Computed values

Formula  Symmetry  System  lab value  Method  Remark  Result
orthorhombic zirconium orthogermanate (ZrGeO$_{4}$)  Cmmm  (010) face, slab thickness = 10.0 Å  -  HSE06@PBE  -  E$_{vac}$ − E$_{VBM}$ 8.20 eV
hexagonal RuIr  P-6m2  (11-20) face, slab thickness = 5.4 Å  -  PBEsol  -  mean nearest-neighbour (NN) spacing 2.553 Å; film thickness (nucleus to nucleus) 3.827 Å; shortest interatomic distance 2.544 Å
monoclinic SiGe  C2/m  V$_{Si}^{0}$, in-plane biaxial strain of -1%, (11-20) orientation (pseudocubic {110}), 36-atom simulation cell, Si-rich growth conditions  -  PBE  doubtful: it includes the strain energy of another functional's geometry  formation energy E$_{f}$ 2.25 eV
tetragonal tungsten silicide  -  (110) face, slab thickness = 6.8 Å  WSi2 (I4/mmm): work function 4.7 eV (300 K)  PBE  -  work function φ 4.34 eV
C14 Laves phase Mg$_{2}$Cu$_{3}$Si  -  (10-10) face, slab thickness = 8.6 Å  -  PBEsol  -  density of states N(E) averaged over approximately E$_{F}$ ± 0.2 eV 0.318 states/eV per atom
monoclinic Ge$_{2}$SSe$_{3}$  C2  -  -  mBJ  -  computed width of the largest electronic gap close to E$_{F}$ 2.501 eV; computed gap between the highest occupied and lowest unoccupied levels 2.501 eV
orthorhombic Ti$_{3}$TaSi$_{8}$  Amm2  Sb$_{Si}$ (next to 4 Si, 1 Ta and 3 Ti), 12.5% Sb doping  -  PBE  -  unit-cell edge length a 7.420 Å; lattice constant b 3.626 Å; cell length c 13.83 Å; mean dopant–neighbour distance over the 8 closest atoms 2.768 Å; lattice volume change on a per-atom basis 6.935 %
orthorhombic Cd$_{4}$Se$_{3}$Te  Pmm2  -  -  AM05  -  E$_{f}$ -0.53 eV/atom
monoclinic ScIn$_{2}$Cu$_{3}$O$_{6}$  C2/m  -  -  MACE-MPA-0 (machine-learned potential)  -  E$_{f}$ -1.67 eV/atom
fluorite cadmium difluoride  -  (110) face, slab thickness = 5.6 Å  CdF2 (fluorite, Fm-3m): electron affinity 4 eV (single crystal, photoemission yield)  optB86b-vdW  -  EA 4.29 eV
cubic CoCuAl  F-43m  (110) face, slab thickness = 5.9 Å  -  r²SCAN  doubtful  work function φ 4.30 eV
trigonal Ge$_{5}$S$_{7}$Se$_{3}$  P3m1  Te$_{Se}$ (site 2 of 3), 1 of 12 replaced  -  r2SCAN+D3(BJ)-ATM  doubtful: it includes the strain energy of another functional's geometry  ΔE$_{sub}$ 0.62 eV
hexagonal tantalum(IV) telluride (TaTe$_{2}$)  P6$_{3}$/mmc  P$_{Te}$, 1 of 16 replaced  -  PBE+D3(BJ)  doubtful: the cells may differ in a second way, such as a distortion that only some of them made, so their differences needn't come from the stated change  density of states N(E) averaged over approximately E$_{F}$ ± 0.4 eV 0.624 states/eV per atom
Pt2AgCu4Al3  Cm  -  -  PBEsol  doubtful: it includes the strain energy of another functional's geometry  E$_{f}$ -0.31 eV/atom
B1 strontium monoxide  -  (001) face, slab thickness = 10.4 Å  -  HSE06@PBE  -  E$_{vac}$ − E$_{VBM}$ 4.83 eV
cubic FeIr$_{3}$  Pm-3m  N$_{i}^{0}$, 32-atom simulation cell  -  PBEsol  doubtful  density of states N(E) averaged over approximately E$_{F}$ ± 0.4 eV 1.148 states/eV per atom; M$_{tot}$ per cell 3.755 μ_B; largest atomic spin magnetic moment 0.538 μ_B
rhombohedral Ga$_{3}$B$_{2}$As$_{4}$Sb  R3m  (11-20) face, slab thickness = 3.9 Å  -  PBE  -  surface energy γ 0.20 J/m2
tetragonal Si$_{3}$GeSn$_{2}$  I-4m2  (100) face, 8.3 Å thick hydrogen-passivated film  -  PBEsol  -  E$_{vac}$ − E$_{VBM}$ 4.48 eV
hydrophilite (calcium dichloride)  -  -  formation enthalpy -795 kJ/mol (standard enthalpy, from Born-Haber cycle data)  PBE  -  E$_{f}$ -2.46 eV/atom
rhombohedral caesium hexafluorobismuthate (CsBiF$_{6}$)  R-3  (11-20) face, slab thickness = 4.1 Å  -  PBE  -  surface energy γ 0.07 J/m2
ReSTe  F-43m  -  -  PBE  doubtful: it includes the strain energy of another functional's geometry  E$_{f}$ -0.35 eV/atom
rock-salt zirconium(IV) carbide  -  (001) face, slab thickness = 7.0 Å  -  LDA  -  computed band gap E$_{g}$ 0.00 eV
hexagonal cadmium(II) selenide  -  V$_{Se}^{0}$, 36-atom simulation cell, Cd-rich chemical potentials  -  SevenNet-0+D3(BJ) (machine-learned potential)  -  formation energy E$_{f}$ 1.50 eV
rhombohedral MgCdZn$_{3}$Se$_{5}$  R3m  (11-20) face, slab thickness = 8.2 Å  -  PBEsol  -  EA 3.91 eV